DFT results

an O vacancy with added H and F near the interface of monoclinic HfO2(001) on amorphous SiO2 (0.7 Å into the monoclinic HfO2 from interface 1) was studied in r²SCAN (remark: one site in one model; not checked against measurements), where its ΔEb (positive if bound) vs. free H and F atoms, charge +2 in both initial and final states equals 8.40 eV, its ΔEb (positive if bound) vs. free H and F atoms, charge +1 in both initial and final states equals 7.23 eV, its ΔEb (positive if bound) vs. free H and F atoms, charge 0 in both initial and final states equals 9.74 eV, its binding energy (positive if bound) relative to a free H atom and a free F atom (Fermi level at the VBM of monoclinic HfO2) equals 8.40 eV, its binding energy (positive if bound) relative to a free H atom and a free F atom (Fermi level at mid-gap of monoclinic HfO2) equals 8.40 eV and its binding energy (positive if bound) relative to a free H atom and a free F atom (Fermi level at the CBM of monoclinic HfO2) equals 9.74 eV.